| crystal | symmetry | functional | compression modulus [GPa] |
|---|---|---|---|
| ZrMo3Se2Te6 | P3m1, No. 156 | rVV10 | 38 |